{"formula": "orthorhombic TiBaO3", "case": "(001) plane strained biaxially by +2.4%", "expt.": "unstrained TiBaO3 (P4mm): smallest direct gap = 3.05 eV (298 K, optical absorption)", "xc": "HSEsol", "calculated direct band gap [eV]": 3.753}